Calculated properties

The (010) surface of Au3Ag (C2/m) (7.2 Å film) was studied in GGA-PBEsol, where its work function equals 4.86 eV.
Within GGA-PBEsol, a (11-20) slab of hexagonal AuYGe (P63mc, hexagonal) (film 6.6 angstroms in thickness) is found to have a work function of 4.22 eV.